Computed values

tetragonal BeB2S4 in I-4
functional: G0W0@r²SCAN, with spin-orbit coupling where it matters, at 300 K
density-of-states mass of the holes by G0W0: 1.41 mₑ

Li2PdC2 in P-3m1
functional: HSE06
electronic permittivity: 8.72
lowest optical vibration at Γ: 165 cm⁻¹
highest vibration at Γ, with the longitudinal shift: 1958 cm⁻¹

rhombohedral AgAsS2 in R-3
functional: r²SCAN+rVV10
energy of formation: -0.18 eV per atom

orthorhombic Ba3Cu26O16 in C222
functional: r²SCAN+U
energy of formation: -0.88 eV per atom

MoNiAl4 in F222
functional: r2SCAN
net moment: 0.00 μB per atom

orthorhombic Sr2CeO4 (100) in Pnma
functional: r2SCAN
ionization potential: 4.25 eV

orthorhombic Au3NbTe4 in Fmm2
functional: r²SCAN+rVV10
volume: 28.9 Å³ per atom

cubic Rb2Pd in Fm-3m
functional: r2SCAN
density: 3.47 g/cm³
energy above competing phases: 123 meV/atom
cohesive energy: 1.75 eV/atom

Rb2ZnAlAs2Br in P3m1
functional: r2SCAN
net moment: 0.00 μB per atom

tetragonal Fe3N in I41/amd
functional: r2SCAN
shear modulus: 37 GPa
Young's modulus: 101 GPa
observed: Fe3N (ε, P6322): shear modulus 78 GPa, Young's modulus 203 GPa

orthorhombic Cu2CdPtO4 in Cmmm
functional: r²SCAN+U
largest atomic moment: 0.60 μB
magnetisation: 0.00 T
lead of parallel spins over the best other order: -25 meV per magnetic atom

Mo3SeS5 in Pna21
functional: HSE06+D3
energy of formation: -0.93 eV per atom